First-principles data

Crystal; Space group; System; Theory; Remark; Substitution energy [eV]
Co2AgCu; I4/mmm; Au_Cu, 1 out of 9; vdW-DF-cx; doubtful: it includes the strain energy of another functional's geometry; 0.15
Cs2PbCrCl6; I4/m; Bi_Pb, 1 out of 4; DFT-r2SCAN; doubtful: it includes the strain energy of another functional's geometry; 1.44
Cs3TeO3F3; R3; N substituting for O, 1 in 9; r2SCAN+D3(BJ)-ATM; doubtful: it includes the strain energy of another functional's geometry; 4.94
BaGe2; Pnma; K substituting for Ba (9-fold site), 1 in 16; DFT-PBEsol; -; 1.82